First-principles data

| Crystal | Space group | Case | Theory | Result |
|---|---|---|---|---|
| Pb8Se3Te4S | Pm | - | r2SCAN | hole mass (harmonic mean over directions) 0.137 m_e; median energy of the optical transitions 2.603 eV; energy of mixing from Pb8Se3Te5 and Pb8Se3S5 in the P2/m structure 14.37 meV/atom |
| WMoSSe₃ | P2₁/m | 2D slab, thickness of 2 layers | r2SCAN+D3(BJ)-ATM | hole mass (harmonic mean over directions) 1.134 m_e |
| Ca₂ZnNSb | P2₁/m | - | r2SCAN | hole mass (harmonic mean over directions) 0.213 m_e; shear modulus (Hill average) 35.64 GPa; Young's modulus (Hill average) 88.30 GPa; Poisson's ratio (Hill average) 0.239; longitudinal speed of sound in a polycrystal 4.924 km/s; transverse speed of sound in a polycrystal 2.884 km/s |
| Hg₄Se₃S | Pm | - | HSE06+D3(BJ) | hole mass (harmonic mean over directions) 0.655 m_e |